Computed values

According to r2SCAN on r2SCAN+rVV10 geometries, a Pca2_1 ZrO2 (100) slab in vacuum (6 cation layers) (polar axis c, 1×2 cell, bare, doped with 1 N for O and 1 F for O per 51 Å² cell, dopants in the outermost cation layer) (remark: not checked against measurements) has a solution energy (taking up HF and NH3 and giving off H2O) of 1.111 eV per N and a change on doping in the vacuum-level step (face near the dopants minus far face) of -0.41 eV.

According to ωB97M-V/SMD//B3LYP-D4, hydrolysis of SiF3–NHBH2 (a cluster mimicking SiBN) at the Si–N bond promoted by H3PO4(aq) (3 extra explicit H2O, [etchant] = 1 M, associative pathway) (remark: this method missed its lab check; ωB97M-V's Si-N barriers are far below those from measured etch rates) has a Gibbs energy barrier at 25 °C (largest rise from the reactants or any minimum reached first) of 68.4 kJ/mol, a log10 of the Eyring rate per bond in s⁻¹ (25 °C, 1 mol/L of etchant) of 0.8 and a log10 of the second-order Eyring rate constant per bond in L mol⁻¹ s⁻¹ (25 °C, dilute limit) of 0.8.

At the DD-RSH-CAM level, Al-site Pb (Pb_Al) in ordered Ga0.5Al0.5Sb (space group P-4m2) (ordered alloy) shows a distance from the Pb atom to its nearest neighbour, Sb (charge +1) of 2.85 Å, a displacement of the Pb atom from the lattice site (charge +1) of 0.03 Å, a distance from the Pb atom to its nearest neighbour, Sb (charge 0) of 2.91 Å and a displacement of the Pb atom from the lattice site (charge 0) of 0.09 Å.

At the PBEsol on HSE06 geometries level, an O vacancy (charge +2; 6.2 Å into the amorphous SiO2 from the interface; nearest its centre are Si at 2.1 Å, O at 2.3 Å and O at 2.5 Å) in a stack of m-HfO2(001)/a-SiO2 heterostructure (remark: atoms' shifts narrowly missed their lab check; one small model of the interface; includes a wider rearrangement of the stack; atoms move off their sites) shows an initial-state Si 2p binding-energy shift caused by the defect (one atom 2.1 Å from the defect's centre) of 2.47 eV, an initial-state O 1s binding-energy shift caused by the defect (one atom 2.3 Å from the defect's centre) of 2.27 eV, an initial-state O 1s binding-energy shift caused by the defect (one atom 2.5 Å from the defect's centre) of 0.79 eV, an initial-state O 1s binding-energy shift caused by the defect (one atom 2.7 Å from the defect's centre) of 2.15 eV, an initial-state Si 2p binding-energy shift caused by the defect (one atom 2.7 Å from the defect's centre) of 0.82 eV and an initial-state O 1s binding-energy shift caused by the defect (one atom 2.8 Å from the defect's centre, the 3rd highest in value of 3 sorts there) of 0.36 eV.

At the r²SCAN level, an interstitial F atom (F_i) in ordered In0.25Al0.75As (space group P-43m) (ordered alloy) shows a Bader charge of the F atom (defect charge +1) of -0.87 e and a Bader charge of the F atom (defect charge -1) of -0.98 e.

According to r2SCAN with semicore states, an O atom (bonded to 1 In, 1 Ga and 1 Zn at 1.89 to 2.07 Å) in a-InGaZnO (In:Ga:Zn = 1:3:6) (defect-free quenched configuration #5) (remark: such values missed their lab check; a learned potential made the glass) has a quadrupole coupling C_Q of ¹⁷O of 3.89 MHz.

According to HSE06 on r2SCAN geometries, an added Ag atom in a-HfO2 (ensemble mean over amorphous models, lowest-energy site in each) (remark: not checked against measurements; a learned potential made the glass; an electronic state is unsure) has a transition level above valence band (+1/-1) of 4.00 eV.

According to LAK on r2SCAN geometries, bulk InSb (F-43m) in which 3.12% of the indium sites are occupied by cadmium (impurity density 4.5×10²⁰ cm⁻³) (neutral dopant repeated periodically, cell clamped at the dopant-free r2SCAN+rVV10 lattice, SO coupling ignored) (remark: not checked against measurements) has a Fermi level below the valence band edge (undoped host with as many holes in rigid bands) of 0.198 eV and a density of states at the Fermi level (undoped host with as many holes in rigid bands) of 3.6e+21 per eV per cm³.